Simulation summary

Q: What does r2SCAN+U+rVV10 give for the Na₄Ni₅O₁₀(120) surface (P1̄, #2)?
A: The surface energy σ is 0.86 J/m^2.

Task: estimate the r2SCAN meta-GGA result for PbCu2MgSe4 (I-4).
Answer: lowest antisite pair formation energy -0.04 eV

Q: What does derived from a search for surface states (r2SCAN) give for SrZr₂O₅ (Pnma, #62) (remark: may differ on a face or cut of like energy)?
A: The bulk bandgap retention at the surface with a semilocal functional is 88 %.

Q: What does r2SCAN meta-GGA give for a neutral Sc vacancy defect in Sc₄AgAlSi₄ (P4/m, #83)?
A: The M_tot(with vacancy) − M_tot(pristine) is 0.00 μB.